## Ti2MoMn (space group P4/mmm)
DFT (r2SCAN) results
maximum sphere-projected spin moment: 3.47 μ_B

## Cu2NiO2 (space group C2/c)
DFT (r2SCAN) results
maximum sphere-projected spin moment: 1.47 μ_B